First-principles data

optB86b-vdW run on bilayer of GaSe-type Ga2SSe (Se-Ga-Ga-S from the bottom) on H-MoTe2 in AbA BccB stacking, sites lettered from the bottom, anions in capitals, strained to a common lattice (remark: not checked against measurements) finished: electrostatic potential step (vacuum above minus below) = -245.5 mV, interlayer shear mode of rigid layers = 15.3 cm-1, interlayer breathing mode of rigid layers = 26.0 cm-1
HSE06-D3(BJ) on r2SCAN+rVV10 geometries run on a 3-layer stack of WSi2N4 in AbBcBbA BaAcAaB AbBcBbA stacking, sites lettered from the bottom, anions in capitals (remark: not checked against measurements) finished: electrostatic potential step (vacuum above minus below) = 0.0 mV, out-of-plane 2D polarization (positive upward) = 0.000 pC/m
rev-vdW-DF2 run on bilayer of WSSe (S-W-Se from the bottom) on MoSSe (S-Mo-Se from the bottom) in AbA AcA stacking, sites lettered from the bottom, anions in capitals, strained to a common lattice (remark: not checked against measurements) finished: electrostatic potential step (vacuum above minus below) = 1431.5 mV
rev-vdW-DF2 run on polar AbA BcB configuration of parallel bilayer MoSe₂, under a vertical pressure of 2 GPa, sites lettered from the bottom, anions in capitals (remark: not checked against measurements) finished: electrostatic potential step (vacuum above minus below) = -79.5 mV, interlayer shear mode of rigid layers = 23.6 cm-1, interlayer breathing mode of rigid layers = 40.1 cm-1, splitting of the top two valence bands at K = 89 meV, mean electrostatic potential at the upper layer's atoms minus the lower's = -75.3 mV
optB86b-vdW run on antiparallel bilayer of PtS2 on HfS2 midway between AbC AcB and AbC BaC stacking, sites lettered from the bottom, anions in capitals, strained to a common lattice (remark: not checked against measurements) finished: electrostatic potential step (vacuum above minus below) = -69.8 mV
optB86b-vdW run on parallel bilayer of WSi2N4 on MoSi2N4 midway between AbBcBbA BcCaCcB and AbBcBbA CaAbAaC stacking, sites lettered from the bottom, anions in capitals, strained to a common lattice (remark: not checked against measurements) finished: electrostatic potential step (vacuum above minus below) = 1.6 mV
optB86b-vdW run on parallel-stacked bilayer BN (Ab Bc registry), at -2% biaxial strain, sites lettered from the bottom, anions in capitals (remark: not checked against measurements) finished: electrostatic potential step (vacuum above minus below) = 126.1 mV, interlayer shear mode of rigid layers = 34.8 cm-1, interlayer breathing mode of rigid layers = 88.1 cm-1, mean electrostatic potential at the upper layer's atoms minus the lower's = 122.4 mV
optB86b-vdW run on a parallel bilayer of PtSe2 on ZrS2 in AbC BcA stacking, sites lettered from the bottom, anions in capitals, strained to a common lattice (remark: not checked against measurements) finished: electrostatic potential step (vacuum above minus below) = 95.5 mV, interlayer shear mode of rigid layers = 13.6 cm-1, interlayer breathing mode of rigid layers = 32.4 cm-1
HSE06-D3(BJ) on r2SCAN+rVV10 geometries run on 5-layer stack of MoS2 in AbA BcB CaC BcB CaC stacking, sites lettered from the bottom, anions in capitals (remark: not checked against measurements) finished: electrostatic potential step (vacuum above minus below) = -101.2 mV, out-of-plane 2D polarization (positive upward) = -0.896 pC/m
HSE06-D3(BJ) on r2SCAN+rVV10 geometries run on a stack of MoS2, WS2 and WS2 (bottom to top) in AbA BaB CbC stacking, sites lettered from the bottom, anions in capitals, strained to a common lattice (remark: not checked against measurements) finished: electrostatic potential step (vacuum above minus below) = 72.5 mV, out-of-plane 2D polarization (positive upward) = 0.642 pC/m
optB86b-vdW run on a parallel bilayer of PtS2 on GaS in AbbA AbC stacking, sites lettered from the bottom, anions in capitals, strained to a common lattice (remark: not checked against measurements) finished: electrostatic potential step (vacuum above minus below) = -65.1 mV
optB86b-vdW run on 2L PtS₂ with antiparallel AbC-AcB stacking order, sites lettered from the bottom, anions in capitals (remark: not checked against measurements) finished: electrostatic potential step (vacuum above minus below) = 102.6 mV, interlayer shear mode of rigid layers = 20.1 cm-1, interlayer breathing mode of rigid layers = 30.1 cm-1, mean electrostatic potential at the upper layer's atoms minus the lower's = 95.2 mV
rev-vdW-DF2 run on a bilayer of MoSSe (S-Mo-Se from the bottom) on MoSSe (Se-Mo-S from the bottom) in AbA BcB stacking, sites lettered from the bottom, anions in capitals (remark: not checked against measurements) finished: electrostatic potential step (vacuum above minus below) = -75.5 mV, interlayer shear mode of rigid layers = 20.4 cm-1, interlayer breathing mode of rigid layers = 33.7 cm-1, splitting of the top two valence bands at K = 78 meV, mean electrostatic potential at the upper layer's atoms minus the lower's = -74.0 mV
HSE06-D3(BJ) on r2SCAN+rVV10 geometries run on parallel bilayer of MgCl2 on H-MoTe2 in AbA BcA stacking, sites lettered from the bottom, anions in capitals, strained to a common lattice (remark: not checked against measurements) finished: electrostatic potential step (vacuum above minus below) = 142.8 mV
rev-vdW-DF2 run on antiparallel bilayer of boron phosphide on WS2 in AbA Cb stacking, sites lettered from the bottom, anions in capitals, strained to a common lattice (remark: not checked against measurements) finished: electrostatic potential step (vacuum above minus below) = 238.4 mV, interlayer shear mode of rigid layers = 29.5 cm-1, interlayer breathing mode of rigid layers = 57.3 cm-1
HSE06-D3(BJ) on r2SCAN+rVV10 geometries run on bilayer of H-MoSTe (S-Mo-Te from the bottom) on WSe2 midway between AbA BcB and AbA CaC stacking, sites lettered from the bottom, anions in capitals, strained to a common lattice (remark: not checked against measurements) finished: electrostatic potential step (vacuum above minus below) = 1514.2 mV